| Compound | Case | Functional | Remark | Result |
|---|---|---|---|---|
| amorphous SiO2 surface with OH at an areal density of 4.1 nm⁻² | Cl atom (in ClSb; bonded to Sb) of the adsorbed product of the step O-H* + O-SbCl2* → (O)2SbCl* + HCl (earlier: SbCl3 binds at O-H and loses Cl as HCl), coverage 0.69 per nm² | HSE06 ΔSCF on r2SCAN+rVV10 geometries | its lab check passed, but had no case like this; one small patch, and a learned potential made the glass; the surface is metastable, as it has a lower form; the product may have lower forms; less sure, as electrons probably drifted into a level that the hole pulls down | BE(Cl 2p3/2) relative to E_vac of the surface prior to adsorption (single-line experimental calibration) 204.97 eV |
| clean monoclinic HfO2(001) surface | Cl atom (in AlCl2; bonded to Al, and to Hf of the surface) of reacted AlCl3 (split into AlCl2 (on Hf and O) and Cl (on Hf)), coverage 0.95 per nm² | PBEsol ΔSCF on r2SCAN+rVV10 geometries | its lab check passed, but had no case like this; the surface is metastable, as it has a lower form; other products may be lower | BE(Cl 2p3/2) relative to E_vac of the surface prior to adsorption (single-line experimental calibration) 204.46 eV |
| (111) face of TiN with NH filling all positions of the missing next nitrogen layer | Cl atom (in Cl3Zr; bonded to Zr; accepting an H bond from N; one of 3 alike) of the adsorbed product of the step N-H* + ZrCl4 → N-ZrCl3* + HCl, coverage 1.08 per nm² | RPBE ΔSCF on r2SCAN+rVV10 geometries | its lab check passed, but had no case like this; an idealized termination; the product may have lower forms | EB(Cl 2p3/2) (EF = 0, calibrated to one experimental line) 198.43 eV |